First-principles data

Within GLLB-SC, ordered Cd0.75Zn0.25Se0.75Te0.25 in Cm, No. 8 (uniaxial strain ∥ [100]: +0.75%) is found to have a calculated band-gap energy of 1.05 eV.